Calculated properties

crystal	case	functional	remark	result
decomposition of surface-bound MoHCl₃ to surface-bound MoCl₃ and hydrogen adatom on Mo(110)	-	rev-vdW-DF2	this method puts whole depositions too far uphill	ΔE of reaction with adsorbates at infinite separation 0.49 eV
the reaction CH3NC(CH3)NCH* + O* → CH3NC(CH3)NC* + OH* on Ru(10-15)	-	optB88-vdW//rev-vdW-DF2	not checked against measurements	ΔE of reaction with adsorbates at infinite separation -0.04 eV
decomposition of surface-bound SiHF₂ to surface-bound SiF₂ and hydrogen adatom on Rh(111)	-	RPBE//rev-vdW-DF2	not checked against measurements	ΔE of reaction with adsorbates at infinite separation -0.93 eV
non-crystalline SiO₂ with 4.1 surface OH groups per square nanometer	reaction C2H5O* + H2 → EtOH + H* at a full inhibitor layer of ethanol (bound by EtOH + OH* → C2H5O* + H2O; 3.4 per nm²), slab cell with a surface area of 1.45 nm²	optB88-vdW//r2SCAN+rVV10	r2SCAN+rVV10 missed its lab check on layers' densities and losses; one patch of a glass that a learned potential made; the slab has a lower form	final-state energy with products adsorbed, relative to reactants at infinite separation 0.77 eV; net reaction energy with reactants and products at infinite separation 1.37 eV; E_des of the gaseous product 0.60 eV